DFT results

Calculations on ordered W0.75Mo0.25 in P2/m with r²SCAN yield an ωp of 7.6 eV, a root-mean-square Fermi velocity of 0.92 ×10⁶ m/s, an Allen–Dynes logarithmically averaged phonon energy of 20 meV, an Allen–Dynes root-mean-square phonon frequency ω2 of 22 meV, a λ⟨(ħω)²⟩ of 140 meV² and a phonon energy at 50% of the integrated e-ph coupling strength λ of 20 meV.
With r²SCAN, we obtain for YRhGa in Pnma a ħω_p,a of 3.7 eV, a ħω_p,b of 4.9 eV and a Drude plasma energy ħω_p in the c direction of 1.9 eV.
Calculations on ScTeS in Cmcm with PBEsol + SOC yield an ωp of 4.0 eV, a root-mean-square Fermi velocity of 0.67 ×10⁶ m/s, a D(EF) including both spins of 0.32 per eV per atom, an electron-phonon coupling strength of 0.32, an electron–phonon transport coupling constant λtr of 0.33 and a phonon energy at 50% of the integrated transport EPC strength λtr of 17 meV.
With PBEsol + SOC, we obtain for Y3SiTe2 in Immm an ωp of 3.7 eV, a root-mean-square Fermi velocity of 0.64 ×10⁶ m/s, a D(EF) including both spins of 0.34 per eV per atom, an electron-phonon coupling strength of 0.24, an electron–phonon transport coupling constant λtr of 0.29 and a phonon energy at 50% of the integrated transport EPC strength λtr of 14 meV.
With r²SCAN, we obtain for Pd5InAs in P4/mmm an ωp of 3.3 eV, a root-mean-square Fermi velocity of 0.67 ×10⁶ m/s, a D(EF) including both spins of 0.15 per eV per atom, an electron-phonon coupling strength of 0.11, an electron–phonon transport coupling constant λtr of 0.12 and a phonon energy at 50% of the integrated transport EPC strength λtr of 13 meV.
With r²SCAN, we obtain for ErCuSb2 in P4/nmm a ħω_p,a of 6.1 eV and a Drude plasma energy ħω_p in the c direction of 2.4 eV.
With GGA-PBEsol, we obtain for Rh2CrSn in I4/mmm a plasma frequency per spin channel of 1.6 eV, a Fermi-level DOS for each spin direction of 0.26 per eV per atom, a spin-resolved e–ph coupling parameter, either spin of 0.25 and a transport e-ph coupling strength for each spin direction of 0.28.
With r²SCAN, we obtain for ScZrN2 in R-3m an ωp of 6.5 eV, a root-mean-square Fermi velocity of 0.89 ×10⁶ m/s, an Allen–Dynes logarithmically averaged phonon energy of 39 meV, an Allen–Dynes root-mean-square phonon frequency ω2 of 46 meV, a λ⟨(ħω)²⟩ of 1200 meV² and a phonon energy at 50% of the integrated e-ph coupling strength λ of 39 meV.